Computed values

When orthorhombic CaAgPO4(010) surface (Cmcm) (a half layer of O termination above Ag) is calculated with DFT-r2SCAN, the calculated surface bandgap Eg is 2.54 eV.

We ran r²SCAN+rVV10 on cubic Sb (Im-3m) and found that its formation energy per atom is 0.3 eV atom⁻¹. Experimentally, Sb (amorphous, IV, explosive) has a formation enthalpy of 2.54 kcal/mol (298 K, relative to crystalline Sb III).

When monoclinic Sn5Se6(001) surface (C2/m) (a half layer of Sn termination above Se) is calculated with r²SCAN+rVV10, the mean in-plane tensile surface stress is 0.3 N/m.

We ran DD-RSH-CAM on a lead substitutional on zinc (Pb_Zn) in rhombohedral ZnInGaO4 (R3m) (remark: further charges may be stable) and found that its full width at half maximum of the emission band at 300 K for hole capture at charge +1 is 0.69 eV.

When orthorhombic BaP4Te2(101) surface (Pnma) (a half layer of Te termination above Ba) is calculated with r²SCAN+rVV10, the out-of-plane displacement of outer tellurium atoms (positive away from the slab centre) is -0.40 Å.

When monoclinic MnOF2(11-1) surface (P21/c) (F termination above F and MnF, from the bulk band edges) is calculated with DFT-HSE06, the electron affinity is 5.3 eV.

When a random substitutional alloy of Cu2Cd0.875Zn0.125GeS4 (Pmn21) is calculated with DFT-HSE06, the calculated electronic band gap Eg with SOC included is 1.68 eV and the calculated band gap bowing parameter is 0.01 eV.

We ran DFT-r2SCAN on the (10-10) surface of Mg3Au (P-3c1) (ending in Mg over MgAu) and found that its out-of-plane displacement of outer magnesium atoms (positive away from the slab centre) is -0.25 Å.